Calculated properties

With PBE, we obtain for the TiW₄ (010) surface in Fmmm, No. 69 (film 6.7 angstroms in thickness) a work function φ of 4.79 eV.